DFT results

Task: estimate the PET-MAD-S 1.6 (machine-learned potential) result for Li<sub>3</sub>BrI<sub>2</sub> (#44).
Answer: formation energy -1.6 eV per atom

Task: estimate the PBEsol result for the (010) face of B<sub>4</sub>P<sub>2</sub>AsSb (#8) (film 6.7 angstroms in thickness).
Answer: electron affinity 4.9 eV

Q: What does HSE06 give for the (001) surface of CaNbO3 (Pnma) (5.5 Å film)?
A: The work function is 2.4 eV.

Task: estimate the WC result for In<sub>3</sub>Cd<sub>2</sub>ZnP<sub>3</sub>Se<sub>3</sub> (#8).
Answer: calculated band gap 0.6 eV

Task: estimate the r2SCAN result for W substituting for Ta in Ta<sub>2</sub>ScK<sub>3</sub>O<sub>9</sub> (#164) (site fraction 1/6).
Answer: density of states within about 0.4 eV of the Fermi level 0.499 states/eV per atom

Q: What does PBEsol give for a neutral F vacancy (site 1 of 2) in BaInVF6 (P3m1) (27-atom cell)?
A: The net spin moment of the cell is 7 μB and the largest spin moment on one atom is 1.855 μB.

Task: estimate the LDA result for a neutral Sn interstitial in SnGe13 (P1) (28-atom cell) (remark: doubtful: a label or description may not fit the structure that was computed).
Answer: density of states within about 0.4 eV of the Fermi level 0.172 states/eV per atom

Q: What does r2SCAN give for the (100) face of Al<sub>3</sub>P<sub>2</sub>Sb (#44) (film 12.1 angstroms in thickness)?
A: The ionization energy is 5.6 eV.

Q: What does MS-PBEl give for Pd<sub>2</sub>Y<sub>3</sub> (#127) (remark: doubtful: it includes the strain energy of another functional's geometry)?
A: The formation energy is -0.7 eV per atom.

Q: What does r2SCAN give for a neutral N monovacancy (site 1 of 3) in Nb<sub>2</sub>ZrN<sub>3</sub> (#187) (48-site supercell, all Δμ = 0 relative to the elemental phases)?
A: The formation energy is 3.4 eV.

Q: What does WC give for Bi<sub>3</sub>SbO<sub>2</sub>S<sub>4</sub> (#8) (remark: doubtful)?
A: The hole mass (harmonic mean over directions) is 1.315 m_e.

Q: What does LAK give for Pb substituting for In in InNaSe<sub>2</sub> (#166) (site fraction 1/7)?
A: The net spin moment of the cell is 1 μB and the largest spin moment on one atom is 0.087 μB.

Task: estimate the r2SCAN result for a neutral Mo monovacancy in Co<sub>3</sub>Mo (#139) (calculated in a cell of 32 atoms).
Answer: mean outward shift of the defect site's first shell of neighbours -0.093 Å and largest shift of a host atom 0.104 Å

Q: What does HSE06+D3(BJ) give for SnAsSe<sub>3</sub> (#186)?
A: The calculated band gap is 0.0 eV.

Task: estimate the r2SCAN result for a neutral Pd-on-Cu antisite (next to 1 As, 5 Cu and 8 Pd) in Pd4Cu3As (I4/mmm) (32-atom cell).
Answer: mean outward shift of the defect site's first shell of neighbours 0.035 Å and largest shift of a host atom 0.175 Å

Task: estimate the HSE06 result for Pb<sub>4</sub>Se<sub>3</sub>Te (#44).
Answer: calculated smallest direct gap 0.435 eV

Q: What does r2SCAN give for WCs<sub>2</sub>O<sub>2</sub>F<sub>4</sub> (#12)?
A: The formation energy is -2.8 eV per atom.

Q: What does BLYP give for a neutral In antisite on the Ir site in In<sub>3</sub>RhIr<sub>2</sub>Mg<sub>3</sub> (#189) (calculated in a cell of 27 atoms)?
A: The density of states within about 0.4 eV of the Fermi level is 0.459 states/eV per atom.

Q: What does LDA give for Y<sub>3</sub>PSb<sub>2</sub> (#139)?
A: The density of states within about 0.2 eV of the Fermi level is 0.134 states/eV per atom.

Q: What does LDA give for Co substituting for Ni in Ag3Cu2NiSn2 (P-4m2) (1 in 4) (remark: doubtful: it includes the strain energy of another functional's geometry)?
A: The substitution energy is 0.6 eV.

Q: What does r2SCAN give for a neutral P monovacancy in CrVO4-type PVO<sub>4</sub> (#63) (calculated in a cell of 36 atoms) (remark: not the ground state)?
A: The mean outward shift of the defect site's first shell of neighbours is 0.225 Å and the largest shift of a host atom is 0.274 Å.

Q: What does PBEsol give for Bi substituting for Te in ZnHgTe<sub>2</sub> (#122) (site fraction 1/16)?
A: The substitution energy is 1.4 eV.

Task: estimate the MVS result for Au<sub>4</sub>NiCoMg<sub>6</sub> (#139).
Answer: density of states within about 0.4 eV of the Fermi level 0.386 states/eV per atom, spin polarisation near the Fermi level -19.68 % and largest spin moment on one atom 1.617 μB

Task: estimate the PBEsol result for In<sub>5</sub>N<sub>2</sub>As<sub>2</sub>Sb (#160).
Answer: formation energy 0.2 eV per atom